Simulation summary

crystal; symmetry; system; functional; remark; result
2H-MoTe2; P63/mmc; Ni on Mo's site, in the growth that favours it most, with chemical potentials relative to the elements of -0.14 eV for Ni and -0.33 eV for Mo; r2SCAN+rVV10 with HSE06 band edges; "not converged with the cell's size; not checked against measurements"; formation energy at the VBM for charge state +2 1.27 eV
gas-phase reaction between Ta(CH₃)₃Cl₂ and CH₃ yielding Ta(CH₂)(CH₃)₂Cl₂ and CH₄ by abstraction; -; -; CCSD(T)//ωB97X-D3(BJ); the same calculation in ωB97M-V missed its lab check on transition metals' reaction enthalpies; reaction enthalpy ΔH_r (298 K) -28.7 kJ mol⁻¹
outward N diffusion at Mo(100); -; from the preferred subsurface site in the top 2.15 Å to the preferred adsorption site, at 1.3 N atoms per nm²; RPBE on rescaled rev-vdW-DF2 geometries; "the same calculation in rev-vdW-DF2 missed its lab check; run without spin, though it may be magnetic"; overall electronic energy barrier (w/o ZPVE) 1.77 eV
m-O₂Zr; -; N incorporated on the O sublattice adjacent to F incorporated on the O sublattice, charge -1, spin 1/2, on the O site with 4 Zr at a mean 2.21 Å and the O site with 3 Zr at a mean 2.09 Å, about C1 symmetry, nucleus: Zr with 7 O at 2.06 to 2.30 Å, 5.7 Å from the atom with the most spin; PBEsol on HSE06 geometries; "hardly checked against measurements for such a metal; much of the isotropic part may be the PAW potential's error; the isotropic part is numerically unsure by about 3 MHz; the orbital term is left out, and may be large; the isotropic part lacks core polarization"; isotropic component of the ⁹¹Zr hyperfine tensor -6.53 MHz
a 5-atom In cluster on monolayer MoSe2; -; lowest form found, unreacted with the surface; r2SCAN+rVV10; "this method missed its lab check; a larger cell may hold a lower, longer shape; the program warned about an electronic state"; "binding energy per atom relative to isolated adatoms (positive = bound) 0.56 eV; energy cost of splitting off one atom as an isolated adatom 0.64 eV; cluster binding energy per atom with respect to atoms in vacuum (> 0 if bound) 1.78 eV; energy required to break up into separate 3- and 2-atom clusters on the surface 1.56 eV"
W; Im-3m; adsorbed atomic H on the (110) surface, unreconstructed, with the step along [1-11], on the vicinal (5 4 -1) surface with terraces 11.6 Å wide, one H per 8.2 Å of step, with H at the step, bonded to 2 W of the step's foot and 1 W of the terrace; DFT-PBEsol; -; "vertical distance above the unrelaxed step edge -1.12 angstrom; lateral offset from the unrelaxed step edge toward the lower terrace 2.30 angstrom; closest H-W contact 1.92 angstrom"
substrate-free Hf₀.₅Zr₀.₅O₂ film 6 cation layers thick, cut parallel to the (111) plane of the monoclinic P21/c crystal; -; plane-by-plane Hf–Zr alternation, no passivation, Y_Hf ×2 and V_O ×1 per 49 Å², dopants in the second cation plane; r2SCAN+rVV10; not checked against measurements; "dopant formation energy with bixbyite Y₂O₃ as source and monoclinic HfO₂ as sink 0.106 eV per Y; change in E_vac(dopant side) − E_vac(far side) due to doping -0.80 eV"
Nb adatom on a freestanding 2H-WSe₂ monolayer; -; -; DFT-HSE06; "the same atoms are lower as another defect; a charge is only barely stable; such values missed their lab check"; "(0/-) acceptor level above the valence band 2.00 eV; (0/-) acceptor level below the conduction band 0.08 eV; vacuum-referenced (0/-1) charge transition level -3.48 eV"
rutile SnO2; P42/mnm; Ga on Sn's site, net spin 2 μB at charge +1 and 1 μB at charge 0, in a metastable form at charge 0; DFT-HSE06; such values missed their lab check; "effective phonon energy ħΩ in charge state +1, along the +1/0 configuration coordinate 26 meV; lattice relaxation energy in charge state 0, starting from the relaxed structure of charge state +1 1.33 eV; Huang–Rhys factor S for relaxation in charge state 0 from the geometry of charge state +1 38; effective phonon energy ħΩ in charge state 0, along the +1/0 configuration coordinate 30 meV; emission linewidth at 0 K for electron capture by the +1 charge state 0.52 eV"
amorphous In-Ga-Zn-O (In:Ga:Zn = 2:1:3); -; "O atom (neighbours Zn at 1.89 Å (which has 3 O), Zn at 1.89 Å (4 O), In at 2.00 Å (5 O); 2.52 Å from the defect) at an O vacancy holding one H (charge -1; as H on metal; the missing O was bonded to 2 In and 2 Zn; nearest metals Zn at 1.7 Å, In at 1.8 Å, Zn at 2.0 Å, In at 2.4 Å and In at 3.5 Å)"; DFT-r2SCAN; "not checked against measurements; a learned potential made the glass; it may ionize in a larger cell; metals trap two of the electrons, and in HSE06 such forms are almost never as stable as charge +1; without the cell's charged background, about 0.2 eV higher per unit of positive charge; with the core hole its sign may differ"; "initial-state contribution to the O 1s binding energy shift from the average over O atoms in the defect-free film -0.61 eV; initial-state O 1s core-level binding energy shift relative to the same atom in the defect-free structure -0.55 eV"
In at an Ru site in a-Ru₅₀Ti₅₀; -; averaged over sites; RPBE on r2SCAN geometries; "not checked against measurements; a learned potential made the glass; some hops end in hardly any well; sites were chosen for an easy hop of the host's atom"; barrier to jump into a neighbouring Ru vacancy 0.28 eV
reaction H₂O* → OH* + H* on Si-terminated PtSi(011) (axes b < a < c) precovered with 15.8 Si per nm²; -; in-plane cell area 1.58 nm²; RPBE//rev-vdW-DF2; "the surface itself rearranges; the search may have missed a lower arrangement of the layer; the reactant is unbound in this method, so this means little"; reaction barrier measured from the adsorbed reactant 0.15 eV
bare h-La₂O₃(0001); -; intact adsorbed acetylacetone (enol), θ = 0.83 nm⁻²; r2SCAN on r2SCAN+rVV10 geometries; at best metastable, as a reacted form is lower; E_vac(with adsorbate) − E_vac(without adsorbate) 0.12 eV
bare Co(0001) slab; -; "F atom (in F4W; bonded to W, and to Co of the surface; one of 2 alike) of the adsorbed product of the step WF5* → WF4* + F* (earlier: WF6 dissociates at its bond to F), θ = 1.19 nm⁻²"; r2SCAN on r2SCAN+rVV10 geometries; the product may have lower forms; "Bader atomic charge q(F) in the electronic ground state -0.66 e; Bader charge of F with the core hole (hole charge included) -0.02 e; increase in the adsorbate's Bader electron population with the core hole (an overestimate of the charge transfer) 0.74"
β-Si₃N₄(0001) with surface densities of 6.0 nm⁻² for NH₂ and 6.0 nm⁻² for NH; -; band of the umbrella of CH3 bonded to O (2 modes per cell) at the reacting site after the step N-H* + SiPh(OMe)3 → N-SiPh(OMe)2* + MeOH, in-plane cell area of 1.5 nm²; DFT-PBEsol; "not checked against measurements; the product may have lower forms"; integrated IR absorption intensity per cell, polarised along the surface normal 4.0 km/mol
Si(GeH₃)₃-GeH₃ + NH₄⁺/F⁻ (aqueous Si–Ge cleavage, SiGe cluster model); -; associative route in 1 M pre-associated etchant with 3 extra explicit solvent waters; ωB97M-V/SMD//B3LYP-D4; "this method missed its lab check; ωB97M-V's barriers for Ge and SiGe are far above those from measured etch rates"; "ΔE‡_elec(gas) contribution to ΔG‡ (25 °C) 51.2 kJ mol⁻¹; continuum solvation term of the activation Gibbs energy ΔG‡ at 25 °C 23.7 kJ mol⁻¹; zero-point energy contribution to the Gibbs free energy of activation at 25 °C -11.3 kJ mol⁻¹; thermal enthalpy correction to ΔG‡ (excluding ZPE) at 25 °C -0.5 kJ mol⁻¹; entropy term (-TΔS) of the free energy barrier at 25 °C 57.4 kJ mol⁻¹"
polar orthorhombic HfO₂ (space group 29) with cation-site Al at 12.5% and compensating O vacancies on 3.12% of the O sublattice; -; epitaxially strained to the (111) plane of the polar phase at -2% biaxial strain, in its own lowest-energy orientation, single Hf₂₈Al₄O₆₂ SQS; HSE06 on r2SCAN+rVV10 geometries; "not checked against measurements; a more distorted form of the stress-free polar phase is lower"; "ΔE_HOMO relative to the polar Pca2_1 film, aligned at the anions 0.00 eV; CBM position referenced to the CBM of the polar Pca21 film, using anion alignment 0.00 eV"
fragmentation of surface-bound SiCl₃N(CH₃)₂ into N(CH₃)₂ and SiCl₃ adsorbates on NiSi(010) (Ni and Si in the terminating layer, unit cell edges b < a < c); -; -; harmonic transition-state theory on RPBE//rev-vdW-DF2; "a lower path, on which other bonds change too, may exist; only an estimate, as no saddle converged"; "log10(k_rev/s⁻¹) at 300 °C, per site at unit coverages 0.5; log10 γ at 300 °C, γ = reaction probability per gas-surface collision -16.7"
GeS₂ glass; -; one CH4 molecule, single-cell bottleneck, center-to-nearest-atom distance 2.02 Å in the pristine glass, closest approach 2.69 Å between H and S; rev-vdW-DF2 on r2SCAN+rVV10 geometries; "not checked against measurements; a learned potential made the glass; the top is approximate, as no saddle converged"; "bottleneck energy of the easiest permeation path through the glass, relative to the permeant in vacuum 0.61 eV; E_a for diffusion (highest transition state on the easiest route through the glass vs. the most stable site) 0.71 eV"
the reaction HF* → F* + H* on Ru(0001) precovered with 11.8 F per nm²; -; 1.02 nm² cell; harmonic transition-state theory on r2SCAN+rVV10//rev-vdW-DF2; "the same calculation in rev-vdW-DF2 missed its lab check on clean surfaces' barriers; an adsorbed state may be short-lived"; "log₁₀ of the forward rate constant k_f (s⁻¹) at 200 °C -5.1; log₁₀ of the forward rate constant k_f (s⁻¹) at 300 °C -1.8; log₁₀ of the forward rate constant k_f (s⁻¹) at 400 °C 0.5"
Sr/Ge co-substituted wurtzite GaN with cation-site fractions of 8.33% Sr and 8.33% Ge; -; zero external stress, single Ga₄₀Sr₄Ge₄N₄₈ SQS cell, lowest-lying free (unconstrained) switching path found, 48-f.u. cell; HSE06 on r2SCAN+rVV10 geometries; -; calculated band gap E_g (at the transition state) 2.4 eV
gaseous TiCl3(OtBu); -; name: (tert-butoxo)trichlorotitanium; binary-encounter-Bethe (BEB) theory on G0W0 levels//ωB97X-D3(BJ); not checked against measurements; "12 eV total electron ionisation (EI) cross-section 0.224 Å²; 15 eV total electron ionisation (EI) cross-section 3.04 Å²; 20 eV total electron ionisation (EI) cross-section 9.16 Å²; 30 eV total electron ionisation (EI) cross-section 17.7 Å²; 50 eV total electron ionisation (EI) cross-section 24.7 Å²; 70 eV total electron ionisation (EI) cross-section 26.2 Å²"
wurtzite AlN; P63mc; Ti on Al's site next to Zr on Al's site, charge -1, spin 1/2, about Cs symmetry, nucleus: N with 3 Al at 1.87 to 1.89 Å, 1 Ti at 2.09 Å and 1 Zr at 2.59 Å, 2.59 Å from the atom with the most spin; DFT-HSE06; the ground state is unsure; "isotropic hyperfine parameter A_iso of ¹⁴N -1.47 MHz; dipolar hyperfine coupling T of ¹⁴N (A∥ = A_iso + 2T) 1.95 MHz; integrated spin magnetization in the atom's Voronoi volume 0.044 electrons; spin-up minus spin-down p occupation in the atom's PAW sphere 0.007 electrons"
ZrSiO4; I41/amd; interstitial Ga, in the lowest form on its migration path; DFT-HSE06; not checked against measurements; "algebraically smallest eigenvalue of P_ij, the elastic dipole tensor, in the +3 charge state with E_F at the valence-band edge (positive if the crystal expands) 11.5 eV; intermediate principal double-force moment of the defect (elastic dipole, positive = expansive), charge +3, Fermi level at the top of the valence band 13.1 eV; largest eigenvalue of the defect force-dipole tensor at charge +3, with the Fermi level at the valence band edge (positive when the defect expands the lattice) 21.8 eV"